Calculated properties

Task: estimate the r²SCAN+SOC result for Cu4TiTe2S2 [Fmm2].
Answer: energy of mixing ΔE_mix (reference states: Cu4TiS4 and Cu4TiTe4, both in space group I-42m) 40.71 meV per atom